First-principles data

Q: What does DFT-r2SCAN give for DyZn2 in Imma?
A: The resistivity times mean free path along worst axis is 17.1 ×10⁻¹⁶ Ω m².

Q: What does DFT-r2SCAN give for rhombohedral Co₃FeSi₄ in R3?
A: The states at the Fermi level is 0.23 per eV per atom.